crystal	space group	case	method	remark	result
reaction AlBr2I* → AlBrI* + Br* on Al-terminated D023-ZrAl3(110)	-	-	harmonic transition-state theory on optB88-vdW//rev-vdW-DF2	the same calculation in rev-vdW-DF2 missed its lab check on barriers	lg(k_fwd/s⁻¹) at 200 °C 12.2; lg(k_fwd/s⁻¹) at 300 °C 12.3; lg(k_fwd/s⁻¹) at 400 °C 12.3; lg(k_rev/s⁻¹) at 300 °C, site-normalised, unit coverages 11.0; log10 of the reactive sticking coefficient at 300 °C 0.0
gaseous Mo(CO)4(N2)	-	name: tetracarbonyl(dinitrogen)molybdenum	G0W0@ωB97X-D3(BJ)//ωB97X-D3(BJ)	not checked against measurements	negative of the energy of occupied level 1 relative to vacuum, counted from the highest, degenerate levels grouped 8.0 eV; negative of the energy of occupied level 2 relative to vacuum, counted from the highest, degenerate levels grouped 8.1 eV; negative of the energy of occupied level 3 relative to vacuum, counted from the highest, degenerate levels grouped 13.7 eV; negative of the energy of occupied level 4 relative to vacuum, counted from the highest, degenerate levels grouped 14.3 eV; negative of the energy of occupied level 5 relative to vacuum, counted from the highest, degenerate levels grouped 14.9 eV; negative of the energy of occupied level 6 relative to vacuum, counted from the highest, degenerate levels grouped 15.3 eV
GaP	F-43m	recoiling P atom, bonded to 4 Ga, 144-atom cell at 0 K, kicked about 3° off [100], 52° from pointing at a bonded neighbour, on a line that passes 1.8 Å from the Ga atom 4.2 Å ahead, one trajectory after a recoil of 13.1 eV	PBEsol on r2SCAN geometries	not checked against measurements	max. PE over trajectory frames (perfect lattice taken as zero) 9.88 eV
ligand-loss step (cyclo[C(CH2CH2)CHCHCHCH])Ir(COD)(ad) → cyclo[C(CH2CH2)CHCHCHCH](ad) + Ir(COD)(ad) on the (100) facet of Ir	-	cod: 1,5-cyclooctadiene	optB88-vdW//rev-vdW-DF2	this method puts whole depositions too far uphill; an adsorbate's ring lies on the surface, and has nearly left its metal	reaction energy with each species adsorbed separately -1.14 eV
a-SiO2 with 4.1 surface OH sites per nm²	-	band of the O-H stretch of OH bonded to Hf (one mode per cell) at the reacting site after the step (O)2HfCl2* + H2O → (O)2HfCl(OH)* + HCl (earlier: HfCl4 binds at O-H and loses Cl as HCl, then the grafted group loses Cl as HCl to another O-H), supercell cross-section 1.5 nm²	r2SCAN+rVV10	not checked against measurements; one small patch, and a learned potential made the glass; the product may have lower forms	per-cell infrared absorption intensity for light polarized normal to the surface 74 km/mol
the aqueous cleavage of the Ge-O bond of Ge(OH)3-OSiH3 (a cluster model of SiGe's oxide) by acid hydrolysis with H3O⁺	-	1 further explicit water, etchant at 1 mol/L, associative path	ωB97M-V/C-PCM//B3LYP-D4	this method missed its lab check; with so few waters the barrier may be far off	Gibbs free energy barrier at 25 °C (largest rise from the reactants or any preceding minimum) 54.4 kJ/mol; log10(k_Eyring/s⁻¹) per bond at 25 °C with 1 mol/L etchant 3.3
zinc monoxide (ZnO)	-	C substitutional on O, M_tot = 2 μ_B at q = 0, M_tot = 1 μ_B at q = -1	r2SCAN meta-GGA	the carrier changes its orbital on the way; one charge would lose its carrier to a band; from an extrapolated curve; such barriers missed their lab check, and real ones can be far lower	classical hole capture barrier at charge -1 from the configuration coordinate diagram 0.23 eV
BiSbTe3	P2/m	Cr at an interstitial site, alloy with ordered site occupancies	r2SCAN+rVV10 with HSE06 band edges	an unsure finite-size correction; a lower state may be missing; a charge may not be stable; such peaks were too low in GaN; this method missed its lab check on levels	luminescence band maximum for radiative capture of an electron by the defect with charge +2 0.27 eV
InAlP2	P-4m2	Zr on In's site, with the pure elements as reservoirs	r2SCAN with HSE06 band edges	not checked against measurements	defect formation enthalpy with the Fermi energy at midgap -0.23 eV; thermodynamically stable charge state at EF = E_VBM + Eg/2 1 e
PH3 adsorbed on bare Ge(111), with adatoms and rest atoms (2×2)	-	coverage 0.60 per nm², intact	rev-vdW-DF2//r2SCAN+rVV10	the same calculation in r2SCAN+rVV10 missed its lab check	adsorbate binding energy Eb (more negative = stronger binding) -0.32 eV
non-crystalline In–Ga–Zn oxide with [In]:[Ga]:[Zn] = 3:2:1	-	O atom (bonded to 1 In and 2 Ga; 2.62 Å from the defect) at interstitial H (charge -1; as H on metal; nearest metals In at 1.8 Å, Ga at 2.0 Å, Zn at 2.0 Å, Ga at 2.8 Å and Ga at 3.1 Å)	HSE06 on r2SCAN geometries	such values missed their lab check; a learned potential made the glass; usually not the lowest form at this charge; the sign means little, as η is near 1	¹⁷O NMR quadrupolar coupling parameter C_Q -4.41 MHz
ligand-exchange pathway from ReF6 + BH3 to ReHF5 + BH2F in the gas phase	-	-	ωB97X-D3(BJ)	-	Re-H distance (new bond, first product) 1.64 Å; Re-H Mayer BO (bond formed, product 1) 0.95; Hirshfeld charge of Re in the first product 0.83 e; B-F distance (new bond, second product) 1.32 Å; Mayer bond order of the new B-F bond in the second product 1.21; Hirshfeld (stockholder) charge on the second product's B atom 0.26 e